Calculated properties

Formula & Symmetry & System & Functional & Remark & Result \\
\hline
reduced-density amorphous InGaZnO₄ (ρ = 5.53 g cm⁻³) & - & O atom (bonded to 3 In and 1 Ga at 1.93 to 2.43 Å), defect-free, melt-quenched sample 4 & r2SCAN & such values missed their lab check; a learned potential made the glass & ¹⁷O quadrupolar coupling constant C_Q 2.82 MHz; asymmetry parameter η of the electric field gradient tensor 0.70 \\
amorphous SiO2 with 1.4 free OH per nm² & - & etch step (*O)3Si(OH) + HF(g) + H2O(g) → (*O)3SiF + H2O(g) + H2O(g) (HF replacing OH, with H2O as the proton's relay), at the Si that starts bonded to O at 1.62, O at 1.64, O at 1.64 and O at 1.66 Å, whose 1.62 Å bond breaks, 1.45 nm² cell & RPBE//r2SCAN+rVV10 & not checked against measurements; one patch of a glass that a learned potential made; one site of one small amorphous model; other bonds change too; the surface is metastable, as it has a lower form & relative energy of the separated products (separated reactants = 0) -0.46 eV; energy of the adsorbed products relative to the separated reactants -0.21 eV; energy cost of releasing both volatile products from the surface into the gas phase -0.25 eV \\
Si(100)-(2×1):H,NH₂ (one of each per dimer, NH₂ at the same end of every dimer in a row) & - & band of the Hf-Cl stretch of Cl bonded to Hf (mixed with the motion of the slab's own bonds; the lower in wavenumber of 2 such; one mode per cell) at the reacting site after the step N-H* + HfCl4 → N-HfCl3* + HCl, cell covering 1.2 square nanometres & rev-vdW-DF2 & the product may have lower forms; less sure, as it couples to atoms that were held & harmonic normal-mode frequency 298 cm⁻¹ \\
thermal (plasma-free) ALD of Ru on Ru(0001), Ru(dmbd)(CO)₃ + (CH₃)₃CNH₂ chemistry & - & doses: 10 Pa for 2 s then 100 Pa for 10 s, with 5 s purges, dmbd: 2,3-dimethylbutadiene & a mean-field microkinetic model on optB88-vdW//rev-vdW-DF2 (worse than guessing on published processes) & this model missed its lab check; the model has no sink for the precursor's carbon, so any that stays limits growth; unlimited, CVD-like growth from an endless supply of gas, with solid C favoured; the precursor alone deposits more if its residues can form a compound & net growth per cycle of ruthenium at a deposition temperature of 400 °C 0.24 atoms/nm² \\
HZO (HfZrO₄) & Pc & Vac_{O}-Al_{Zr} associate, polar orthorhombic phase, Hf and Zr in alternate (001) planes, charge +2, spin 1/2, on the O site with 2 Hf and 2 Zr at a mean 2.19 Å, about C1 symmetry, nucleus: Zr with 7 O at 2.04 to 2.29 Å, 3.69 Å from the atom with the most spin & HSE06 & - & ⁹¹Zr quadrupole coupling constant CQ -20.9 MHz; ηQ 0.70; N↑ − N↓ in the atom's Voronoi cell -0.001 electrons; s-orbital spin population in the atom's PAW sphere -0.001 electrons; d contribution to the site's PAW-sphere spin magnetisation -0.001 electrons \\
OH-terminated amorphous HfO₂ (6.7 OH nm⁻²) & - & reaction [C2H5S]* + HfCl4 → Cl* + [C2H5S]HfCl3 at a full inhibitor layer of ethanethiol (bound by EtSH + OH* → C2H5S* + H2O; 3.3 per nm²), less one molecule per cell,, cell footprint 1.19 nm², gas pressure set to 10 Pa & transition-state theory on rev-vdW-DF2//r2SCAN+rVV10 & not checked against measurements; from a constrained structure, not a true saddle; in the adsorbed product the ligand only bridges to the surface; one patch of a glass that a learned potential made; the true top may be higher; with estimated vibrations & log10 of the net rate per site in s⁻¹ at 150 °C, for this reaction in the absence of competing ones -1.2; log10 of the net rate per site in s⁻¹ at 250 °C, for this reaction in the absence of competing ones 2.8; log10 of the net rate per site in s⁻¹ at 350 °C, for this reaction in the absence of competing ones 3.9 \\
Mg(EtCp)2 adsorbed on hydroxylated α-Al2O3(0001), with 15.3 bridging OH per nm² & - & molecular adsorption, coverage 0.73 nm⁻² & r2SCAN+rVV10 & partly dissociated, with a bond stretched by over 18% & surface deformation energy 1.52 eV; adsorbate contribution to the deformation energy 3.66 eV; interaction energy between the distorted adsorbate and distorted surface -6.41 eV; non-local van der Waals contribution to the adsorption energy -0.82 eV \\
the gas-phase reaction cyclo[C(CH2CH3)(SiI3)CHCHCHCH] → cyclo[CHCHCHCHCI(CH2CH3)] + SiI2 & - & - & PBE0-D3(BJ) & not checked against measurements & reaction enthalpy ΔrH at T = 298 K 284.5 kJ/mol; reaction entropy change, ΔSr, at 298 K and 1 bar 196 J/(mol K) \\
Cl-transfer step from adsorbed SiHCl₂ to the Mo(321) surface, SiHCl₂* → SiHCl* + Cl* & - & - & harmonic transition-state theory on RPBE//rev-vdW-DF2 & - & log10 k_fwd (s⁻¹) at 200 °C 12.2; log10 k_fwd (s⁻¹) at 300 °C 12.3; log10 k_fwd (s⁻¹) at 400 °C 12.4; log10 kb (s⁻¹ per site, unit coverages) at 300 °C 1.1 \\
silicon carbide (SiC) & P6₃mc & polytype 4H, tensile axis [2-1-10], other σij = 0 & r2SCAN & - & lateral strain normal to both the tensile axis and [0001] at 1% elongation -0.2 %; lateral strain normal to both the tensile axis and [0001] at 2.5% elongation -0.5 %; lateral strain normal to both the tensile axis and [0001] at 5% elongation -1.0 %; lateral strain normal to both the tensile axis and [0001] at 7.5% elongation -1.5 %; lateral strain normal to both the tensile axis and [0001] at 10% elongation -2.1 %; lateral strain normal to both the tensile axis and [0001] at 12.5% elongation -2.6 % \\